Simulation summary

Interstitial Ir in alpha-Al2O3 (space group R-3c) (charge -2, spin 1/2, about C1 symmetry, nucleus: O with 4 Al at 1.81 to 2.14 Å, 4.48 Å from the atom with the most spin) was studied in PBEsol on HSE06 geometries (remark: a lower, rearranged state exists), where its isotropic hyperfine parameter a for ¹⁷O equals -13.2 MHz, its ¹⁷O anisotropic HFCC A_aniso (A∥ = A_iso + 2A_aniso) equals -2.96 MHz, its e²qQ/h for ¹⁷O equals 3.16 MHz and its local spin population from Voronoi analysis equals 0.018 electrons.